Calculated properties

r2SCAN+U+rVV10 run on RbMnAsCl6 [P312, #149] finished: volume = 29 Å³/atom
r2SCAN+rVV10 run on PbHg2S2I2 [P4/mbm, #127] finished: volume = 30 Å³/atom
r²SCAN run on PtAgAu [C2/m, #12] finished: volume = 17 Å³/atom
r²SCAN run on La3FeAl3Ge2 [P-62m] finished: volume = 23 Å³/atom